{"formula": "complex of Ti(CH₃)Cl₃ with Al(CH₃)₂Cl formed when TiCl₄ and Al(CH₃)₃ exchange ligands in the gas phase", "case": "spin multiplicity 1", "xc": "PBE0-D3(BJ)//ωB97X-D3(BJ)", "remark": "not checked against measurements", "enthalpy at 298 K relative to the separated reactants [kJ/mol]": -81.4}